| compound | symmetry | functional | result |
|---|---|---|---|
| Fe<sub>2</sub>Zn | P-3m1 | G0W0@PBEsol | τ<sub>e</sub> at 2 eV (G₀W₀, PBEsol starting point) 4.5 fs; electron λ<sub>inel</sub> (2 eV, G₀W₀ on PBEsol) 1.7 nm; electron λ<sub>inel</sub> (5 eV, G₀W₀ on PBEsol) 1.3 nm; quasihole lifetime at 2 eV from one-shot GW on top of PBEsol 2.7 fs; inelastic mean free path λ<sub>h</sub> for holes at 2 eV from one-shot GW with a PBEsol starting point 0.6 nm; majority-to-minority electron IMFP ratio λ↑/λ↓ at 2 eV from G₀W₀ with a PBEsol starting point 9.7 |
| Mg3WO6 | R-3 | r2SCAN+rVV10 | ΔE<sub>f</sub> -2.81 eV atom⁻¹ |